| Compound | Symmetry | Case | Method | Remark | Isotropic ⁶⁷Zn hyperfine coupling a [MHz] | Axial ⁶⁷Zn hyperfine coupling b (A∥ = a + 2b) [MHz] |
|---|---|---|---|---|---|---|
| IGZO | P2/m | (V_Zn–Sn_In) defect complex, Ga and Zn ordered in rows, charge 0, spin 1/2, on the In site with 6 O at a mean 2.19 Å, about C1 symmetry, nucleus: Zn with 4 O at 1.97 to 1.99 Å, 1.99 Å from the atom with the most spin | HSE | this charge is never the stable one; the isotropic part lacks core polarization | -15.7 | -1.13 |